First-principles data

When NaB2F8 (space group #12) is calculated with r2SCAN+rVV10 shifted to the HSE06 gap, the calculated onset above band gap is 0.12 eV.
We ran r2SCAN+rVV10 shifted to the HSE06 gap on the thallium cerium protactinium sulfide Tl2Ce2PaS6 (space group #12) and found that its calculated onset above band gap is 0.06 eV, its onset of direct absorption at 10 per μm is 2.67 eV, its direct absorption at 589 nm is 0.27 per μm and its efficiency of an ideal solar cell 0.5 μm thick by direct absorption is 19.0 %.
We ran r2SCAN+rVV10 shifted to the HSE06 gap on intermetallic CsKPtBi2 (space group #51) and found that its calculated onset above band gap is 0.13 eV and its onset of direct absorption at 10 per μm is 1.14 eV.
We ran r2SCAN+U shifted to the HSE06 gap on perovskite VErO3 (remark: 4f levels left out) and found that its calculated onset above band gap is 0.03 eV and its efficiency of an ideal solar cell 0.5 μm thick by direct absorption is 12.6 %.
When Rb2Sc2UTe6 (space group C2/m) is calculated with r2SCAN+rVV10 shifted to the HSE06 gap, the calculated onset above band gap is 0.09 eV and the direct absorption at 589 nm is 0.75 per μm.
We ran r2SCAN+rVV10 shifted to the HSE06 gap on the cerium bromide CeBr2 (space group #160) and found that its calculated onset above band gap is 0.45 eV, its onset of direct absorption at 10 per μm is 1.72 eV, its direct absorption at 589 nm is 21 per μm and its efficiency of an ideal solar cell 0.5 μm thick by direct absorption is 19.9 %.
We ran r2SCAN+rVV10 shifted to the HSE06 gap on the mercury zirconium bromide HgZr2Br4 (space group #12) and found that its calculated onset above band gap is 0.10 eV and its direct absorption at 589 nm is 8.9 per μm.
We ran r2SCAN shifted to the HSE06 gap on ordered Na0.5Li0.5CeS2 (space group #74) and found that its calculated onset above band gap is 0.16 eV, its onset of direct absorption at 10 per μm is 5.14 eV, its direct absorption at 589 nm is 0.00 per μm and its efficiency of an ideal solar cell 0.5 μm thick by direct absorption is 9.3 %.
When the strontium iron platinum oxide SrFePtO6 (space group #149) is calculated with r2SCAN shifted to the HSE06 gap, the calculated onset above band gap is 0.05 eV, the onset of direct absorption at 10 per μm is 0.88 eV, the direct absorption at 589 nm is 35 per μm and the efficiency of an ideal solar cell 0.5 μm thick by direct absorption is 24.4 %.
When the rubidium potassium uranium oxide Rb3K2UO6 (space group #12) is calculated with r2SCAN shifted to the HSE06 gap, the calculated onset above band gap is 0.02 eV, the direct absorption at 589 nm is 0.00 per μm and the efficiency of an ideal solar cell 0.5 μm thick by direct absorption is 19.9 %.
When Ag3C2O6 (space group #2) is calculated with r2SCAN+rVV10 shifted to the HSE06 gap, the calculated onset above band gap is 0.09 eV, the onset of direct absorption at 10 per μm is 1.12 eV, the direct absorption at 589 nm is 26 per μm and the efficiency of an ideal solar cell 0.5 μm thick by direct absorption is 29.6 %.
When the thallium palladium technetium oxide TlPdTc2O8 (space group #2) is calculated with r2SCAN shifted to the HSE06 gap, the calculated onset above band gap is 0.01 eV, the onset of direct absorption at 10 per μm is 1.40 eV, the direct absorption at 589 nm is 22 per μm and the efficiency of an ideal solar cell 0.5 μm thick by direct absorption is 32.9 %.